Computed values

crystal  space group  system  theory  remark  result
tetragonal Fe2Co5RuGa8  I4/mmm  -  DFT-r2SCAN  doubtful  spin polarization near the Fermi level -13.99 %
WSTe  P63mc  sheet, 1 layer  optB88-vdW  -  cleavage energy Ecl 0.5 J/m^2
orthorhombic CsKTe3  Cmc21  -  DFT-r2SCAN  -  heat of formation -0.9 eV/atom
monoclinic ordered CdS0.5Te0.5  Cm  neutral S_Te (site 1 of 2), 32-atom host supercell  DFT-HSE06  -  calculated maximum bandgap in the neighbourhood of the Fermi energy 1.281 eV; calculated HOMO-LUMO gap 1.281 eV
monoclinic Rb2NaMnO4 (010)  P21/m  t_film = 8.9 Å  DFT-r2SCAN  -  electron affinity 2.6 eV
α-Ti3C2Si  -  Nb_Si, site fraction 1/8  SG4  -  D(E) averaged from about 0.4 eV below to about 0.4 eV above EF 0.365 states/eV per atom
La2Cu2O5  Pbam  W substituting for La, 1 in 8  DFT-r2SCAN  -  relative change in volume per atom 3.710 %
tetragonal Ag2GaBS4 (100)  I-4  t_film = 8.2 Å  HISS  -  electron affinity 3.6 eV